Calculated properties

At the HISS level, Cl on O's site in amorphous In-Ga-Zn oxide (In:Ga:Zn = 1:4:1) (mean over sites) (remark: a learned potential made the glass; not checked against measurements; a lower hop is often missed; one hop doesn't show how mobile it is) shows a lowest single-hop barrier (charge +1, Cl moves to another place) of 1.91 eV.